First-principles data

PBEsol, at 300 K with vibrations gives Be2C7Mo6 (R-3m) an atomic volume at 300 K with phonon contributions (PBEsol) of 9.47 Å3/atom.
PBEsol, at 300 K with vibrations predicts that BiHgTl3 (R3m) has an atomic volume at 300 K with phonon contributions (PBEsol) of 29.23 Å3/atom.